According to r²SCAN ΔSCF on r²SCAN+rVV10 geometries, a surface Ru atom (bonded to 6 Al and 4 Ru, and to Br of the adsorbate; 0.1 Å above the adsorbate-free surface's top heavy atom; one of 5 alike) beside reacted TiBr4 (split into Br3Ti (on Al and Ru) and Br (on Ru)) on clean (110) surface of RuAl (adsorbate coverage of 1.00 per nm²) (remark: its lab check passed, but had no case like this; other products may be lower) has a Ru 3d5/2 BE shift from the substrate signal of 0.04 eV, a Ru 3d5/2 BE shift from the substrate line (initial-state part only) of 0.13 eV and a final-state contribution to the Ru 3d5/2 core-level shift relative to the substrate peak of -0.09 eV.

According to RPBE ΔSCF on r²SCAN+rVV10 geometries, a Ru atom (in C8H10O2Ru; bonded to 6 C, and to O and 2 Mo of the surface) of reacted tricarbonyl(2,3-dimethylbutadiene)ruthenium (split into C8H10O2Ru (on Mo and O) and CO (on Mo)) on Mo(110) with half a monolayer of O adsorbed at three-fold hollows in a (2×1) pattern (adsorbate coverage of 0.89 per nm²) (remark: not checked against measurements; other products may be lower; less sure for a transition metal in a compound) has a core-level Ru 3d5/2 binding-energy shift (relative to Ru bonded to 7 C in gaseous Ru(dmbd)(CO)3, after adding the adsorbate-free surface's work function) of -1.72 eV.